bixbyite In2O3 (Ia-3), Mg on In's site next to Mg on In's site, charge -1, spin 1/2, on the In site with 6 O at a mean 2.18 Å and the In site with 6 O at a mean 2.19 Å, about C1 symmetry, nucleus: Mg with 6 O at 2.10 to 2.18 Å, part of the defect, 2.1 Å from the atom with the most spin
functional: r2SCAN on HSE06 geometries
remark: this charge is never the stable one; the isotropic part lacks core polarization
A_iso(²⁵Mg): 3.32 MHz
axial component b of the ²⁵Mg hyperfine tensor (A∥ = A_iso + 2b): -0.18 MHz

B1 MgO, pair made of a lithium dopant on a magnesium site and a gallium dopant on a magnesium site, charge -1, spin 1/2, about C2v symmetry, nucleus: Mg with 6 O at 2.05 to 2.11 Å, 4.23 Å from the atom with the most spin, mean of 2 alike
functional: DD-PBE0 on HSE06 geometries
remark: this charge is never the stable one; the isotropic part lacks core polarization
A_iso(²⁵Mg): -6.32 MHz
axial component b of the ²⁵Mg hyperfine tensor (A∥ = A_iso + 2b): -0.33 MHz

4H-SiC, pair made of a phosphorus dopant on a silicon site and a magnesium dopant on a silicon site, 4H polytype, charge 0, spin 1/2, on the quasi-cubic site of Si and the quasi-cubic site of Si, about C1 symmetry, nucleus: Mg with 4 C at 2.06 to 2.19 Å, part of the defect, 2.19 Å from the atom with the most spin
functional: HSE06
remark: the isotropic part lacks core polarization
A_iso(²⁵Mg): 5.54 MHz
axial component b of the ²⁵Mg hyperfine tensor (A∥ = A_iso + 2b): -3.22 MHz

ordered Hf₀.₅Zr₀.₅O₂ (Pc, no. 7), pair made of a titanium dopant on a hafnium site and a magnesium dopant on a hafnium site, polar orthorhombic phase, Hf and Zr in alternate (001) planes, charge -1, spin 1/2, about C1 symmetry, nucleus: Mg with 6 O at 2.08 to 2.34 Å, part of the defect, 2.1 Å from the atom with the most spin
functional: PBEsol on HSE06 geometries
remark: this charge is never the stable one; the isotropic part lacks core polarization
A_iso(²⁵Mg): 2.71 MHz
axial component b of the ²⁵Mg hyperfine tensor (A∥ = A_iso + 2b): -0.18 MHz

alpha-Al₂O₃, pair made of a magnesium dopant on an aluminum site and a carbon dopant on an aluminum site, charge +1, spin 1/2, about C1 symmetry, nucleus: Mg with 6 O at 1.94 to 2.27 Å, part of the defect, 1.96 Å from the atom with the most spin
functional: HSE06
remark: the isotropic part lacks core polarization
A_iso(²⁵Mg): 2.83 MHz
axial component b of the ²⁵Mg hyperfine tensor (A∥ = A_iso + 2b): -0.32 MHz

h-BN (P63/mmc), Mg on B's site next to N on B's site, at the measured lattice, charge +2, spin 1/2, about C1 symmetry, nucleus: Mg with 4 N at 1.94 to 2.11 Å, part of the defect, 1.97 Å from the atom with the most spin
functional: r2SCAN on HSE06 geometries
remark: the isotropic part lacks core polarization
A_iso(²⁵Mg): 6.51 MHz
axial component b of the ²⁵Mg hyperfine tensor (A∥ = A_iso + 2b): -0.59 MHz

wurtzite ZnO, pair made of a magnesium dopant on a zinc site and a copper dopant on a zinc site, charge +1, spin 1, about C1 symmetry, nucleus: Mg with 4 O at 1.95 to 1.97 Å, part of the defect, 3.29 Å from the atom with the most spin
functional: r2SCAN on HSE06 geometries
remark: the isotropic part lacks core polarization
A_iso(²⁵Mg): 0.40 MHz
axial component b of the ²⁵Mg hyperfine tensor (A∥ = A_iso + 2b): -0.10 MHz

monoclinic HfO2 (P21/c), Mg on Hf's site next to Ti on Hf's site, charge -1, spin 1/2, about C1 symmetry, nucleus: Mg with 6 O at 2.09 to 2.28 Å, part of the defect, 2.16 Å from the atom with the most spin
functional: DD-PBE0 on HSE06 geometries
remark: this charge is never the stable one; the isotropic part lacks core polarization
A_iso(²⁵Mg): 2.18 MHz
axial component b of the ²⁵Mg hyperfine tensor (A∥ = A_iso + 2b): -0.26 MHz

β-Ga₂O₃ (C2/m, no. 12), pair made of a silicon dopant on a gallium site and a magnesium dopant on a gallium site, charge +1, spin 1/2, on the Ga site with 4 O at a mean 1.84 Å and the Ga site with 6 O at a mean 2.00 Å, about C1 symmetry, nucleus: Mg with 6 O at 2.00 to 2.14 Å, part of the defect, 2.14 Å from the atom with the most spin
functional: HSE06
remark: the isotropic part lacks core polarization
A_iso(²⁵Mg): 1.73 MHz
axial component b of the ²⁵Mg hyperfine tensor (A∥ = A_iso + 2b): -0.27 MHz

wurtzite AlN (P6₃mc, no. 186), pair made of an aluminum vacancy and a magnesium dopant on an aluminum site, charge -1, spin 3/2, about Cs symmetry, nucleus: Mg with 4 N at 2.00 to 2.03 Å, part of the defect, 2.02 Å from the atom with the most spin
functional: PBEsol on HSE06 geometries
remark: the isotropic part lacks core polarization
A_iso(²⁵Mg): 0.95 MHz
axial component b of the ²⁵Mg hyperfine tensor (A∥ = A_iso + 2b): -0.16 MHz